DFT results

Formula; Space group; System; Method; Remark; Result
Pt5Cu3; R-3m; -; r2SCAN; -; formation energy from the elements -0.2 eV atom⁻¹
La3Ni4Si2; C2/m; -; PBEsol; -; formation energy from the elements -0.6 eV atom⁻¹
MgFe2; Fd-3m; -; HISS; -; "N(E) within ~0.4 eV of EF 0.385 states/eV per atom; spin polarisation in the vicinity of the Fermi level -35.47 %; maximum local spin moment 2.859 Bohr magnetons"
LiFePb2O6; R3; -; MS-B86bl; doubtful: the cell isn't fully relaxed; magnetic moment per atom 0.1 μB/atom
TiPdSi(001); Pnma; 14.7 Å film; PBEsol; -; surface formation energy 2.5 J m⁻²
Sr4RhAu; P4/mmm; -; r2SCAN; -; N(E) within ~0.4 eV of EF 0.392 states/eV per atom
Y4Al2O(100); I4/mmm; 11.4 Å film; PBEsol; -; surface formation energy 1.2 J m⁻²
ScHfMn4; F-43m; point defect Fe_Mn, 1 in 16; r2SCAN; doubtful; "N(E) within ~0.4 eV of EF 0.806 states/eV per atom; spin polarisation in the vicinity of the Fermi level -0.78 %; net μ_spin per cell 4.881 Bohr magnetons; maximum local spin moment 2.285 Bohr magnetons"
GaAl2AsSb2; I-4m2; -; r2SCAN; -; "calculated largest gap near EF 0.784 eV; calculated E_LUMO − E_HOMO 0.784 eV"
BaCaPb; P4/nmm; -; rev-vdW-DF2; -; volume per atom 41 A^3/atom
VCoGe(100); Pnma; 6.0 Å film; BEEF-vdW; -; electron work function 3.8 eV
BeZn2STe2; P63mc; Cl substituting for S, 1 in 8; r2SCAN; -; "lattice parameter a 4.078 Å; c-axis lattice parameter 19.89 Å; mean shortest interatomic distance from the doping site 2.098 Å; relative change in volume per atom 1.406 %"
LaAuSn(110); F-43m; 7.3 Å film; r2SCAN+D3(BJ); -; surface formation energy 1.3 J m⁻²
VZn3Ga3; R-3m; neutral point defect Zn_V, 28-atom cell; HISS; -; N(E) within ~0.4 eV of EF 0.209 states/eV per atom
Na3LaCl6; R-3; -; HISS; -; calculated min. direct gap 7.436 eV
ZrIr4Sn6; -; thin film exposing the (001) face, about 10 Å thick (on the ordered crystal's own axes), with Ge for the outermost Sn; PBEsol; -; "average distance from each atom to its closest neighbor 2.587 Å; separation of the outermost nuclei along the surface normal 8.816 Å; distance from a substituted site to the nearest host atom in the film 2.527 Å"
LaScO3(11-20); P-6m2; 8.9 Å film; mBEEF; doubtful: it includes the strain energy of another functional's geometry; surface formation energy 1.7 J m⁻²
Fe4Co; Fmmm; (010) surface, 7.9 Å film; HSE06; -; electron work function 4.9 eV
ordered Sn0.25Ge0.75; Cmcm; -; PBEsol; -; volume per atom 26 A^3/atom
Ga4AlN2As3(11-20); R3m; 5.5 Å film; HSE06; -; calculated min. direct gap 1.304 eV
ThBrCl; P21/m; 2D slab, 2 layers; TASK; -; N(E) within ~0.2 eV of EF 0.418 states/eV per atom
Pd7Ni5; -; thin film exposing the (100) face, about 11 Å thick, with Co for the outermost Ni; PBEsol; -; "N(E) within ~0.2 eV of EF 1.534 states/eV per atom; spin polarisation in the vicinity of the Fermi level -68.62 %; maximum local spin moment 2.090 Bohr magnetons"
Ti3Rh2NiGaAl2; Amm2; -; r2SCAN; doubtful: the average over energy may be far from the value at the Fermi level itself, and can even change the other way; N(E) within ~0.4 eV of EF 0.456 states/eV per atom
Cr4BC; Fdd2; -; PET-OMat-S (machine-learned potential); -; formation energy from the elements -0.2 eV atom⁻¹
CaIrInGa2Al(001); Pmma; 14.2 Å film; r2SCAN; -; "average distance from each atom to its closest neighbor 2.660 Å; film thickness (nucleus to nucleus) 12.73 Å; closest atom–atom distance 2.415 Å"
VIrCuGa; -; thin film exposing the (110) face, about 10 Å thick, with Ag for the outermost Cu; r2SCAN; -; "N(E) within ~0.2 eV of EF 0.430 states/eV per atom; spin polarisation in the vicinity of the Fermi level -48.68 %; maximum local spin moment 1.686 Bohr magnetons"
SrCa2Te3(001); Immm; 20.4 Å film; HSE12+SOC; -; valence band maximum below the vacuum level 4.9 eV
TlFeSe2; C2/m; -; PBEsol+DMFT; not the ground state; "largest persistent d-electron local moment in the paramagnet 0.822 Bohr magnetons; largest instantaneous d-shell magnetic moment 2.014 Bohr magnetons; quasiparticle mass enhancement 1.778"
MgPd7Te2; Fmmm; -; r2SCAN; -; N(E) within ~0.4 eV of EF 0.444 states/eV per atom
HfZr3NbN5; I4mm; point defect Se_N (next to 4 Hf, 1 Nb and 1 Zr), 1 in 25; r2SCAN; -; N(E) within ~0.4 eV of EF 0.328 states/eV per atom
TiAgAl2(100); I-4m2; 7.8 Å film; HSE06; -; electron work function 4.1 eV
Ni5Si; P-62m; point defect Mn_Ni (next to 9 Ni and 3 Si), 1 in 30; HSE06; doubtful; net μ_spin per cell 21.45 Bohr magnetons